Computed values

CuAl2 in P-3m1, #164 was studied in WC, where its D(E) averaged from about 0.2 eV below to about 0.2 eV above EF equals 0.309 states/eV per atom.
Within rev-vdW-DF2, Zr3TiTa2Ge4 in Amm2 is found to have a D(E) averaged from about 0.2 eV below to about 0.2 eV above EF of 0.459 states/eV per atom.
Within optB88-vdW, V3B4 in Immm, #71 (uniaxially strained by -3% along [001]) is found to have a D(E) averaged from about 0.2 eV below to about 0.2 eV above EF of 0.417 states/eV per atom.
Within AM05, PbPtMgLi in F-43m, #216 is found to have a D(E) averaged from about 0.2 eV below to about 0.2 eV above EF of 0.264 states/eV per atom and an avg. Fermi velocity vF of 9.666 10⁵ m/s.